DFT results

| formula | space group | method | remark | result |
|---|---|---|---|---|
| MgYPt₂ | P4/mmm, #123 | rVV10 | doubtful | mean Fermi velocity 6.916 10⁵ m/s |
| La₂PdNiSb₂ | P-6m2, #187 | PBEsol | - | theoretical band gap 0.00 eV |